compound; space group; theory; total magnetic moment per atom [μB/atom]
VBi3; Cmce; r2SCAN+rVV10; 0.00
Mn2O3; Pnma; r²SCAN; 0.00
olivine-type BeAl2O4; -; r2SCAN+rVV10; 0.00
Rb3Rh4F16; P-4m2; r²SCAN; 0.04
Fe2B3; Cmcm; r²SCAN; 0.00
MnOs2O6; C2/m; r²SCAN; 0.00
NiGeRuO5; Cc; r2SCAN+U; 0.00
Y2PtSe4; P-1; r2SCAN+rVV10; 0.00